At the HSE06+SOC level, electrons in the conduction band of hexagonal YSF shows a S at carrier concentration 1e+18 cm⁻³ and T = 600 K of -650 uV/K, a S at carrier concentration 1e+19 cm⁻³ and T = 600 K of -452 uV/K, a S at carrier concentration 1e+20 cm⁻³ and T = 600 K of -258 uV/K and a S at carrier concentration 1e+21 cm⁻³ and T = 600 K of -100 uV/K.
According to HSE06+SOC, electrons in the conduction band of Hg2CdS3 [Cmc21] has a S at carrier concentration 1e+18 cm⁻³ and T = 600 K of -298 uV/K and a S at carrier concentration 1e+19 cm⁻³ and T = 600 K of -129 uV/K.